Task: estimate the result of a mean-field microkinetic model on optB88-vdW//rev-vdW-DF2 (worse than guessing on published processes) for thermal Pt ALD on Pt(111) (Pt(CH3)2(COD)/purge/N2H4/purge) (doses: 10 Pa for 2 s then 100 Pa for 10 s, with 5 s purges, cod: 1,5-cyclooctadiene) (remark: this model missed its lab check; the precursor already loosens a ligand as it lands; the model has no sink for the precursor's carbon, so any that stays limits growth; no growth of Pt, with solid C favoured; that may be false, as this functional puts deposition too far uphill).
Answer: net Pt loading per cycle at T = 100 °C 0.00 atoms/nm², net Pt loading per cycle at T = 200 °C 0.00 atoms/nm² and net Pt loading per cycle at T = 300 °C 0.00 atoms/nm²